Calculated properties

Al substituting for Cu at the asymmetric 37° grain boundary (-4 -3 5)/(-1 0 1) in θ-CuAl2, lowest arrangement found, 3.47 antisite atoms per nm²; RPBE (remark: not checked against measurements); average ΔE_seg per antisite with respect to substitution in bulk CuAl₂ (negative values favor segregation) -0.39 eV